First-principles data

BaCdAg2Zn (space group F222) | DFT-PBEsol (remark: doubtful: it relaxed to a cell whose proportions differ from the given one's by over 8%) | heat of formation: -0.17 eV per atom
Li6OSI2 (space group Fm-3m) | SCAN+rVV10 | heat of formation: -1.66 eV per atom
Mg-Ta-Nb-Pt compound Mg3Ta2NbPt6 (space group No. 65) | r2SCAN+SOC | heat of formation: -0.78 eV per atom
Pb4SnTe5 (space group R-3m) | r2SCAN+rVV10 (remark: doubtful: it includes the strain energy of another functional's geometry) | heat of formation: -0.46 eV per atom
Al6AsP3Sb2 (space group No. 1) | DFT-PBEsol | heat of formation: -0.37 eV per atom
Mo3P (trimolybdenum phosphide) (space group No. 223) | DFT-HSE06 | heat of formation: -0.18 eV per atom
Y-Ti-In-Ga compound YTiInGa (space group No. 216) | DFT-r2SCAN (remark: not the ground state) | heat of formation: -0.36 eV per atom
InBAl3N5 (space group No. 160) | DFT-r2SCAN | heat of formation: -0.93 eV per atom
Sr2SeH2 (space group No. 139) | DFT-PBEsol | heat of formation: -1.14 eV per atom
Ir-Al compound IrAl3 (space group No. 164) | DFT-HSE06 (remark: doubtful: it includes the strain energy of another functional's geometry) | heat of formation: -0.36 eV per atom
magnesium bismuth hafnium oxide (MgBi2HfO6) (space group No. 146) | DFT-HSE06 | heat of formation: -2.24 eV per atom
Sc3SbS3 (space group Cm) | r2SCAN+SOC (remark: doubtful: it includes the strain energy of another functional's geometry) | heat of formation: -1.51 eV per atom
ordered Hg0.25Zn0.75Se0.25S0.75 (space group No. 25) | DFT-HSE06 | heat of formation: -0.76 eV per atom
ThCr2Si2-type SrCo2Si2 | RPA@r2SCAN | heat of formation: -0.42 eV per atom
Zn-Al compound Zn3Al (space group No. 221) | SevenNet-l3i5 (machine-learned potential) | heat of formation: 0.01 eV per atom
Ge5SnS4Se2 (space group No. 164) | PET-OMAD-S (machine-learned potential) | heat of formation: -0.29 eV per atom
sodium magnesium rhodium hydride (NaMgRhH6) (space group No. 216) | AM05 | heat of formation: -0.29 eV per atom
TlGaPAs (space group No. 160) | DFT-PBEsol | heat of formation: -0.03 eV per atom
Ca-Zn compound CaZn4 (space group No. 139) | DFT-PBEsol | heat of formation: -0.21 eV per atom
ordered Sn0.375Si0.125Ge0.5 (space group No. 160) | r2SCAN-L | heat of formation: 0.11 eV per atom
Hf3NbCN3 (space group No. 38) | r2SCAN+D3(BJ)-ATM | heat of formation: -1.61 eV per atom
NbNi6Al (space group P-6m2) | DFT-PBEsol | heat of formation: -0.37 eV per atom
Ga3BNAs3 (space group Amm2) | vdW-DF2 | heat of formation: -0.07 eV per atom
rubidium potassium copper selenide (RbK2CuSe2) (space group No. 139) | DFT-r2SCAN | heat of formation: -0.98 eV per atom
CsNa2Bi (space group R-3m) | DFT (LDA) (remark: doubtful: it relaxed to a cell whose proportions differ from the given one's by over 8%) | heat of formation: -0.46 eV per atom
LiC2O2 (space group No. 12) | DFT-PBEsol | heat of formation: -1.11 eV per atom
BaZrIr (space group P4/nmm) | DFT-PBEsol | heat of formation: -0.46 eV per atom
ordered MgAgGaSe1.5S1.5 (space group No. 1) | DFT-HSE06 | heat of formation: -0.88 eV per atom
ScLiO2 (space group R-3m) | RPA@r2SCAN | heat of formation: -3.10 eV per atom
Hf2Si (dihafnium silicide) (space group No. 140) | OFR2 | heat of formation: -0.75 eV per atom [experiment: formation enthalpy = -188.3 kJ/mol]
iron platinum silicide (FePtSi2) (space group No. 123) | DFT (LDA) (remark: doubtful: it includes the strain energy of another functional's geometry) | heat of formation: -0.33 eV per atom
lanthanum silver cadmium arsenide (LaAgCdAs2) (space group No. 156) | PET-OMAD-S (machine-learned potential) | heat of formation: -0.69 eV per atom